Simulation summary

Compound, Space group, Theory, Result
wakefieldite (YVO4), -, DFT (r2SCAN), mh* (ab plane) 3.5 m₀; c-axis hole effective mass 7.0 m₀
Sr2GdCu2GaO7, "Ima2, #46", DFT (r2SCAN), hole effective mass along [010] 0.34 m₀; c-axis hole effective mass 0.51 m₀
K2Am2Ti3O10, "Fmm2, #42", DFT (r2SCAN), c-axis hole effective mass 1.3 m₀; hole eff. mass (a direction) 6.4 m₀
Pb2V2O5(SeO3)2, "P-1, #2", DFT (r2SCAN), mh* at 14° from [1−1−1] 1.9 m₀; mh* at 17° from [1−11] 4.0 m₀; mh* at 14° from [110] 5.2 m₀
Pd(BF4)F, "C2/c, #15", r2SCAN+rVV10, effective mass of holes at 2° to the c-axis 8.0 m₀
Ra2SnO4, "I4/mmm, #139", DFT (r2SCAN), mh* (ab plane) 2.0 m₀; c-axis hole effective mass 1.2 m₀
LiPbGaF6, "P312, #149", DFT (r2SCAN), mh* (ab plane) 1.5 m₀; c-axis hole effective mass 0.85 m₀
Tb3Si2O6Cl5, C2/m, DFT (r2SCAN), hole effective mass along [010] 3.3 m₀; effective mass of holes at 8° to the c-axis 5.0 m₀; hole effective mass at 8° from the normal to the bc plane 15 m₀
InF3, "Pnma, #62", DFT (r2SCAN), hole effective mass along [010] 3.0 m₀; hole eff. mass (a direction) 4.3 m₀; c-axis hole effective mass 4.7 m₀
Na3LaPu2Te6, "C2/m, #12", r2SCAN+rVV10, effective hole mass along a direction 3° from the a axis 0.25 m₀; hole effective mass along [010] 0.67 m₀; mh at 3° to the (001) plane normal 2.0 m₀
CsLiHfSe3, P21/m, r2SCAN+rVV10, hole effective mass along [010] 0.45 m₀; effective mass of holes in the [101] direction 0.78 m₀; mh* at 4° from [10−1] 12 m₀
LiSrRuF6, "P312, #149", DFT (r2SCAN), c-axis hole effective mass 49 m₀
AgInHfTe3, Cmcm, r2SCAN+rVV10, hole effective mass along [010] 0.23 m₀; c-axis hole effective mass 0.39 m₀; hole eff. mass (a direction) 0.54 m₀
CaBi4S7, Cm, r2SCAN+rVV10, effective hole mass along a direction 5° from the a axis 0.52 m₀; hole effective mass along [010] 0.59 m₀; mh at 5° to the (001) plane normal 0.79 m₀
SrLa2Ta2N6, "I4/mmm, #139", DFT (r2SCAN), mh* (ab plane) 0.59 m₀
C12H9BrN4O, P-1, r2SCAN+rVV10, mh* at 10° from [1−11] 0.91 m₀; mh* at 26° from [111] 7.0 m₀; hole effective mass at 30° from the normal to the bc plane 34 m₀
SmCdB5O10, "P21/c, #14", DFT (r2SCAN), hole effective mass at 20° from the normal to the bc plane 7.8 m₀; hole effective mass along [010] 9.7 m₀; effective mass of holes in the [10−1] direction 15 m₀
Ag2HgGeS4, "I-42m, #121", DFT (r2SCAN), mh* (ab plane) 0.92 m₀; c-axis hole effective mass 0.99 m₀
Fr2BeH4, "Pnma, #62", DFT (r2SCAN), hole effective mass along [010] 2.2 m₀; c-axis hole effective mass 4.4 m₀; hole eff. mass (a direction) 4.5 m₀
Sr2(C2HO4)2(C2O4)·2H2O, "P21/c, #14", r2SCAN+rVV10, c-axis hole effective mass 2.9 m₀; mh* (⊥ bc plane) 26 m₀
Li4Br3F, "Pmn21, #31", DFT (r2SCAN), hole eff. mass (a direction) 1.7 m₀; c-axis hole effective mass 4.4 m₀; hole effective mass along [010] 6.3 m₀
Cs4InAsCl12, "P4/mmm, #123", r2SCAN+rVV10, mh* (ab plane) 1.7 m₀
CdGa2Br6, "C2/c, #15", r2SCAN+rVV10, effective hole mass along a direction 16° from the a axis 0.98 m₀; mh at 16° to the (001) plane normal 4.1 m₀; hole effective mass along [010] 10 m₀
Li3Nd2(BO3)3, P21/c, DFT (r2SCAN), mh at 3° to the (001) plane normal 1.4 m₀; hole effective mass along [010] 1.6 m₀; effective hole mass along a direction 3° from the a axis 29 m₀
Cs4HTeBr, I4mm, r2SCAN+rVV10, mh* (ab plane) 1.8 m₀
C18H16N2S4, "P21/c, #14", r2SCAN+rVV10, hole effective mass along [010] 2.4 m₀; mh* at 5° from [10−1] 18 m₀
K2AgAlH6, "I4/mmm, #139", DFT (r2SCAN), mh* (ab plane) 0.40 m₀; c-axis hole effective mass 0.45 m₀
K3NaPd2F9, "P-3m1, #164", DFT (r2SCAN), mh* (ab plane) 49 m₀
benitoite-type BaSi4O9, -, DFT (r2SCAN), mh* (ab plane) 6.1 m₀; c-axis hole effective mass 1.2 m₀
CH3I, "Pnma, #62", r2SCAN+rVV10, c-axis hole effective mass 1.9 m₀; hole eff. mass (a direction) 2.2 m₀; hole effective mass along [010] 2.3 m₀
Mg2MnN3, "Cmc21, #36", DFT (r2SCAN), c-axis hole effective mass 1.6 m₀; hole eff. mass (a direction) 6.2 m₀; hole effective mass along [010] 7.3 m₀
C2H4N4, "Cc, #9", r2SCAN+rVV10, mh* at 7° from [101] 7.4 m₀; hole effective mass along [010] 22 m₀; mh* at 19° from [10−1] 39 m₀